{"formula": "gas-phase ion-pair formation e⁻ + Ti(SiH3)(NMe2)3 → Ti(SiH3)(NMe2)2⁻ + NMe2⁺ (rearranged) + e⁻", "xc": "PBE0-D3(BJ)//ωB97X-D3(BJ)", "remark": "not checked against measurements", "0 K thermochemical limit for the reaction [eV]": 8.51}
{"formula": "dissociative ionization of gas-phase ReBr5 by electron impact to give ReBr4⁺ + Br + 2e⁻", "xc": "CCSD(T)//ωB97X-D3(BJ)", "remark": "not checked against measurements", "0 K thermochemical limit for the reaction [eV]": 9.86}
{"formula": "gas-phase ion-pair formation e⁻ + Mg(NEtMe)2 → Mg(NEtMe)⁻ + NEtMe⁺ (rearranged) + e⁻", "xc": "B2GP-PLYP-D3(BJ)//ωB97X-D3(BJ)", "remark": "not checked against measurements", "0 K thermochemical limit for the reaction [eV]": 7.11}
{"formula": "the gas-phase dissociative electron attachment e⁻ + Mo(EtCp)H2 → MoH2 + EtCp⁻", "xc": "CCSD(T)//ωB97X-D3(BJ)", "remark": "not checked against measurements", "0 K thermochemical limit for the reaction [eV]": 1.89}